r2SCAN+rVV10 gives the band of the twist of CH2 bonded to C and Si (mixed with the rock of CH3 bonded to C; the higher in wavenumber of 2 such; one mode per cell) at the reacting site after the step Si-H* + Si(nPr)(OMe)3 → Si-Si(nPr)(OMe)2* + MeOH on hydrogen-terminated silicon (100)-(2×1) with one hydrogen atom at each end of every dimer (1.2 nm² per periodic cell) (remark: not checked against measurements; the product may have lower forms) an IR intensity per cell from the dynamic dipole normal to the surface of 0.8 km/mol.
r2SCAN+rVV10 gives the band of the Si-O stretch of O bonded to Hf and Si (mixed with the Hf-O stretch of O bonded to Hf and Si; one mode per cell) at the reacting site before the step O-HfCl3* + MeNH2 → O-HfCl2(NHMe)* + HCl (earlier: HfCl4 binds at O-H and loses Cl as HCl) on α-cristobalite SiO$_{2}$(101) surface with 4.9 single silanol groups per nm² (1.6 nm² per periodic cell) (remark: not checked against measurements) an IR intensity per cell from the dynamic dipole normal to the surface of 380 km/mol.